Computed values

Calculations on an O atom (bonded to 3 Ga; 2.77 Å from the defect) at an O vacancy with one H 3.0 Å away (charge -1; as H on metal; the missing O was bonded to 3 Ga; the metals nearest to the vacant site are Ga at 1.0 Å, Ga at 1.8 Å, Ga at 2.5 Å, Ga at 3.0 Å and Ga at 3.2 Å) in amorphous form of Ga2O3 with r²SCAN (remark: such values missed their lab check; a learned potential made the glass; metals trap two of the electrons; includes a lasting rearrangement of the glass) yield a ¹⁷O NMR quadrupolar coupling parameter C_Q of 4.64 MHz and an electric-field-gradient (EFG) asymmetry η of 0.46.

Calculations on a Mn dopant on an In site in monoclinic Al7 In1 N8 in Cm, No. 8 (atomically ordered alloy) with HSE06 (remark: this method missed its lab check) yield a highest stable charge state of 2 e and a lowest stable net charge of -1 e.

Calculations on the dissociation of Al(CH3)2Cl* into Al(CH3)Cl* and CH3* on the Al-terminated Al3Ti(110) slab precovered by N(CH3)2 at 3.6 per nm² (periodic surface cell of 1.4 square nanometres) with harmonic transition-state theory on RPBE//rev-vdW-DF2 (remark: the layer rearranges into a higher form than its reference, and a lower one may exist; no saddle, as the path falls straight to the products; may be too fast, as any rise to the separated fragments isn't counted) yield a base-10 logarithm of the reaction probability per incident gas molecule at 300 °C, if not blocked by the layer of -18.1.

With DD-PBE0 on HSE06 geometries, we obtain for the Ga–Ge complex (Ga_Si–Ge_Si) in alpha-quartz SiO2 in P3221, No. 154 (charge 0, spin 1/2, about C1 symmetry, nucleus: Si with 4 O at 1.60 to 1.62 Å, 3.62 Å from the atom with the most spin) (remark: HSE06, which gave the structure, may spread the hole too far) a net spin within the atom's Voronoi cell of 0.000 electrons.

With r²SCAN+rVV10, we obtain for one triplet O2 molecule in amorphous Na2Si2O5 network (energetically preferred site in one glass model, centered 2.32 Å from the nearest atom of the unperturbed network, closest approach O–Na at 2.45 Å, guest at rest) (remark: a learned potential made the glass; the search can miss sites where the gas takes an electron or reacts) a maximum guest harmonic frequency in the frozen-host approximation of 1590 1/cm, a 2nd highest harmonic vibrational wavenumber of the guest in the rigid glass of 200 1/cm, a 3rd highest harmonic frequency from the guest-only partial Hessian of 160 1/cm, a 4th highest harmonic frequency of the guest (host atoms fixed) of 140 1/cm, a 5th highest harmonic frequency of the guest (host atoms fixed) of 120 1/cm and a 6th highest harmonic frequency of the guest (host atoms fixed) of 60 1/cm.

With transition-state theory on RPBE//r²SCAN+rVV10, we obtain for the reaction AlMe2(OiPr) → AlMe(OiPr)* + Me* (dissociative adsorption) on unterminated amorphous InGaZnO4 (computational cell spanning 1.16 nm^2) (remark: r2SCAN+rVV10 missed its lab check on barriers; a lower path may exist; one patch of a glass that a learned potential made) a lg(k/s⁻¹) for passage over the barrier from the adsorbed state at 100 °C of -0.7, a lg(k/s⁻¹) for passage over the barrier from the adsorbed state at 200 °C of 1.9, a lg(k/s⁻¹) for passage over the barrier from the adsorbed state at 300 °C of 3.7 and a lg(k/s⁻¹) for passage over the barrier from the adsorbed state at 400 °C of 4.9.

Calculations on a Hf atom (in C11H24HfN3; bonded to 3 N and 5 C, and to O of the surface) of reacted HfCp(NMe2)3 (turned into C11H24HfN3 (with H from the slab, on Hf and O)) on hydroxylated monoclinic HfO2 (001) facet with 7.6 μ-OH groups per nm² (0.95 nm⁻² coverage) with r²SCAN on r²SCAN+rVV10 geometries (remark: other products may be lower) yield an initial-state Bader charge of Hf (no core hole) of 2.38 e, a Bader charge on Hf in the core-hole state, including the charge of the hole of 2.32 e and a change in adsorbate Bader electron population from the ground state to the core-hole state (overestimates electron transfer) of 0.26.

Calculations on the gas-phase reaction Ti(OMe)4 → Ti(OMe)3 + OMe with a collision-limit estimate on PBE0-D3(BJ) (remark: not checked against measurements) yield a log10 of an upper bound on the high-pressure rate constant in s⁻¹ at 200 °C of -21.3, a log10 of an upper bound on the high-pressure rate constant in s⁻¹ at 300 °C of -14.1 and a log10 of an upper bound on the high-pressure rate constant in s⁻¹ at 400 °C of -9.1.

With rev-vdW-DF2, we obtain for substitutional H at a site 2.1 Å below the Ru(0001) surface (H off-centre in the vacancy, vacancy formation energy included) a height of H relative to the top atomic plane of the clean surface of -1.01 Å, a H off-centering distance of 1.04 Å, a distance between H and the closest Ru atom of 1.84 Å, a Bader charge of the hydrogen atom of -0.12 e and a maximum host-atom displacement of 0.06 Å.

With LAK on r²SCAN geometries, we obtain for heavily Cl-doped In2O3 (Ia-3) with 1.04% substitution on the O sublattice (4.8×10²⁰ cm⁻³) (periodic dopants in charge state q = 0, undoped lattice parameters from r2SCAN, w/o SOC) (remark: not checked against measurements) an impurity scattering potential for electrons (rms matrix element times cell volume) at q = 0.54 Å⁻¹ and 0.99 eV from the conduction band edge of 15 eV Å³.

Calculations on the transfer of one hydrogen atom from HCOOH* to the surface, leaving COOH*, on Mo(110) initially covered with 2.3 Cp rings/nm² (periodic surface cell of 1.75 square nanometres) with rev-vdW-DF2 (remark: not checked against measurements) yield a reaction energy relative to isolated adsorbed species, without coadsorbate interactions of -0.54 eV.

Calculations on the reaction Si3H8* → SiH3SiH2* + SiH3* on Si-terminated IrSi(011) (axes b < a < c) precovered with 4.4 PF3 per nm² (periodic surface cell of 1.57 square nanometres) with rev-vdW-DF2 (remark: further bonds break past the saddle) yield a TS bond distance of the cleaving Si–Si bond of 2.55 Å, a magnitude of the TS imaginary frequency with the slab atoms held fixed of 180 1/cm, a q_Bader(ads) at the TS of 0.16 e and a zero-point energy correction to the forward activation energy of 0.00 eV.

Calculations on SrTiO3 in the cubic Pm-3m structure with 6.25% of the Ti atoms replaced by Zr (1.0×10²¹ cm⁻³) (periodic dopants in charge state q = 0, undoped lattice parameters from r2SCAN, w/o SOC) with HSE06 on r²SCAN geometries (remark: not checked against measurements) yield a calculated band gap of the pristine host of 3.306 eV.

With HISS, we obtain for interstitial O next to interstitial O in beta-Si3N4 in P63/m (net spin 0 μB at charge -2 and 1 μB at charge -3, in a metastable form at charge -2) (remark: a lower electronic state was found; one charge is never the lowest (negative U); the pair isn't bound at some charges; such values missed their lab check) a reorganisation energy λ for q = -2, starting at the q = -3 equilibrium geometry of 3.03 eV, an electron–phonon coupling strength (Huang–Rhys factor) in charge state -2, from the geometry of charge state -3 of 45, an effective vibrational quantum ħΩ at charge -2 along the generalized coordinate Q between charge states -2 and -3 of 64 meV, an effective vibrational quantum ħΩ at charge -3 along the generalized coordinate Q between charge states -2 and -3 of 43 meV and a luminescence band width at 0 K for capture of a hole by the defect with charge -3 of 0.49 eV.

Calculations on Ca migration by the vacancy mechanism in Ti2AlC in P63/mmc (on Al's site, paired with a vacancy of Al) with r²SCAN (remark: not checked against measurements; a structure wasn't relaxed in its final electronic state) yield a solute–vacancy binding enthalpy at 0 K (positive when the pair is bound) of 0.02 eV.

Calculations on Int2 of Si-Si bond breaking in Si(SiH3)(OH)2-SiH3 by HF2⁻ in aqueous solution (cluster model of silicon) (1 further explicit water, etchant at 1 mol/L, associative path; at this point: with the bond broken and a new group on the center) with ωB97M-V/SMD//B3LYP-D4 yield an IAO-derived charge of the silicon center of 1.60 e, a q_IAO(leaving Si) of -0.26 e and a Si–F Wiberg index for the newly created bond of 0.61.

With HSE06, we obtain for Mg on Si's site next to P on Si's site in 4H-SiC in P63mc (4H polytype, charge +1, spin 1, on the quasi-cubic site of Si and the quasi-cubic site of Si, about C1 symmetry, nucleus: Mg with 4 C at 2.08 to 2.15 Å, part of the defect, 2.15 Å from the atom with the most spin) (remark: the isotropic part lacks core polarization) a ²⁵Mg isotropic hyperfine coupling constant of 7.64 MHz and a ²⁵Mg axial hyperfine parameter b (A∥ = a + 2b) of 1.82 MHz.

With r²SCAN with HSE06 band edges, we obtain for an Au dopant on an Al site in cubic Al1 As8 Ga7 in F-43m, No. 216 (atomically ordered alloy) (remark: spin-orbit coupling matters here, and is left out; less sure for a partly filled d or f shell) a charge-state transition level (-2/-1) referenced to the VBM of 0.94 eV and a charge-state transition level (-2/-1) under the CBM of 0.54 eV.

Calculations on the gas-phase reaction VCl4 + N2H4 → V(NH2NH)Cl3 + HCl with ωB97M-V//ωB97X-D3(BJ) (remark: this method missed its lab check on activation energies) yield an activation enthalpy at 298 K relative to the separated reactants on the doublet surface of -23.9 kJ mol⁻¹.

With transition-state theory on ωB97M-V//r²SCAN+rVV10, we obtain for the reaction CH3(g) + H* → CH4(g) (abstraction by a radical) at a surface C atom on H/diamond(110) (1.07 nm² simulation cell) (remark: r2SCAN+rVV10 missed its lab check on barriers) a common logarithm of the barrier-crossing frequency per free site, in s⁻¹, from the gas at 1 Torr and 700 °C of 1.8, a common logarithm of the barrier-crossing frequency per free site, in s⁻¹, from the gas at 1 Torr and 900 °C of 2.3 and a common logarithm of the barrier-crossing frequency per free site, in s⁻¹, from the gas at 1 Torr and 1100 °C of 2.6.

Calculations on C2H6 adsorbed on bare hexagonal La2O3(0001) (0.83 intact molecules per nm²) with rev-vdW-DF2//r²SCAN+rVV10 yield an electronic adsorption energy ΔE_ads, exothermic negative of -0.22 eV.

Calculations on a free-standing (110) film of 6 cation layers cut from rutile (P42/mnm) GeO2 (2×1 cell, bare, doped with 2 Y for Ge and 1 O vacancy per 36 Å² cell, dopants in the middle layers) with r²SCAN+rVV10 (remark: not checked against measurements) yield a site-averaged yttrium effective coordination number of 6.8, a mean Y bond distance of 2.323 Å, a mean Bader charge qB of yttrium of 2.30 e, a distance between the two closest Y atoms of 4.47 Å, a distance from the O vacancy to the nearest Y atom of 1.32 Å and a mean change of the bond vectors well away from the dopants of 0.06 Å.

With r²SCAN, we obtain for a Ga atom (bonded to 5 O; 3.85 Å from the defect) at interstitial H (charge -1; as H on metal; nearest metals Ga at 1.6 Å, In at 2.0 Å, In at 3.3 Å, Ga at 3.4 Å and Ga at 3.5 Å) in amorphous In-Ga oxide (In:Ga = 1:5) (remark: such values missed their lab check; a learned potential made the glass; usually not the lowest form at this charge) a C_Q (e²qQ/h) of ⁷¹Ga of 17.4 MHz and an electric-field-gradient (EFG) asymmetry η of 0.79.

Calculations on the gas-phase dissociation PPhCl2 → PPhCl + Cl with CCSD(T)//ωB97X-D3(BJ) (remark: not checked against measurements) yield a bond dissociation energy at 0 K of 3.24 eV.

Calculations on solid Fe(C9H11O)(C5H5) (C9H11O has SMILES CCCC([O-])=C1C=CC=C1) (molecular solid, space group P212121, 4 formula units in the primitive cell) with r²SCAN+rVV10//rev-vdW-DF2 (remark: the same calculation in rev-vdW-DF2 missed its lab check on differences between like compounds; melting and decomposition are ignored) yield a common logarithm of the equilibrium vapor pressure in Pa at 25 °C of -3.5, a common logarithm of the equilibrium vapor pressure in Pa at 75 °C of -0.6, a common logarithm of the equilibrium vapor pressure in Pa at 125 °C of 1.5, a common logarithm of the equilibrium vapor pressure in Pa at 175 °C of 3.2 and a sublimation temperature at 1 Torr vapor pressure of 415 K.

With LAK on r²SCAN geometries, we obtain for an O atom (bonded to 1 In and 2 Ga; 3.22 Å from the defect) at an O vacancy holding one H (charge +1; as H on metal; the missing O was bonded to 2 In and 1 Ga; nearest metals Ga at 1.9 Å, In at 2.1 Å, In at 2.4 Å, Ga at 3.0 Å and In at 3.1 Å) in amorphous InGaO_x (In/Ga = 2/1) (remark: such values missed their lab check; a learned potential made the glass) a ¹⁷O NMR quadrupolar coupling parameter C_Q of 4.30 MHz.

With r²SCAN molecular dynamics, we obtain for the recoil ejection of AlF2 from the surface of reconstructed amorphous Al2O3 with F (Al at z_top − 2.99 Å (z_top = highest atom), AlF2 kicked as one unit along the outward normal with its shared ligands, bonded to the surface via 4 Al-O and 2 F-Al, A = 1.11 nm², T = 0 K, 22.45 eV recoil, single trajectory) (remark: a learned potential made the glass) a maximum displacement magnitude among slab atoms when the AlF2 has just cleared the surface of 2.31 Å.

With ωB97M-V//ωB97X-D3(BJ), we obtain for the gas-phase dissociation Sb(tBu)Cl2⁻ → SbCl2 + tBu⁻ (remark: not checked against measurements) a dissociation energy (T = 0 K) of 3.83 eV.

Calculations on C on O's site next to Ta on Hf's site in HfZrO4 in Pc (polar orthorhombic phase, Hf and Zr in alternate (001) planes, charge 0, spin 1/2, on the O site with 2 Hf and 1 Zr at a mean 2.11 Å, about C1 symmetry) with PBEsol on HSE06 geometries (remark: this charge is never the stable one) yield a total spin population on the C atoms of 0.61 electrons, a total spin population on the Hf atoms of 0.01 electrons, a total spin population on the O atoms of 0.28 electrons, a total spin population on the Ta atoms of 0.07 electrons and a total spin population on the Zr atoms of 0.02 electrons.

Calculations on the Cl–O complex (Cl_Se–O_Se) in 2H-WSe2 in P63/mmc, No. 194 (2H phase, experimental lattice constants, charge state +1, C_3v symmetry) with HSE06 yield an interatomic distance d_O–W from the defect O, averaged over 3 adjacent W atoms of 2.051 Å and an interatomic distance d_Cl–W from the defect Cl, averaged over 3 adjacent W atoms of 2.473 Å.

With HSE06-D3(BJ)//r²SCAN+rVV10, we obtain for the etch step *TiF2 + HF(g) → *TiF2-F + H (on 1 F) (HF splitting its H-F bond; once the site has reacted with 2 HF) on bare anatase TiO2(001) (1.28 nm² cell) (remark: not checked against measurements; a barrierless path may exist; a higher saddle may lie on the way; a lower path may exist; other bonds change too; the product isn't quite the equation's; the saddle may be that of another motion; the surface is metastable, as it has a lower form) an activation barrier in the reverse direction of 1.33 eV.

Calculations on an isolated Bi adatom on the bare GaAs(110) surface with r²SCAN+rVV10 yield a nearest As neighbor distance at the minimum-energy binding site of 2.85 Å, a height h at the preferred adsorption site, above the top atom of the clean surface of 1.12 Å, a q_Bader at the most stable adsorption site of 0.16 e and a magnitude of the adatom's Hirshfeld magnetic moment (spin only) at the lowest-energy site of 0.58 μ_B.